First-principles data

| Crystal | Case | Method | Remark | Defect-induced Bader electron gain of the bottom electrode's own atoms | Defect-induced Bader electron gain of the top electrode's own atoms | Bader charge, displaced O atom [e] | Moved O depth into the electrode from its first metal plane [Å] |
|---|---|---|---|---|---|---|---|
| a shorted capacitor of polar (Pca21) HfO2 (001) between Rh(110) electrodes | 8 cation planes thick, fcc Rh strained to fit the film, abrupt single-domain model, polarization counted from cubic fluorite, polarized from bottom to top, with one O moved from the film's outermost layer into the electrode at the top interface, one per 79 Å², neutral cell | r2SCAN+rVV10 | not checked against measurements | 0.04 | -0.13 | -0.84 | 0.90 |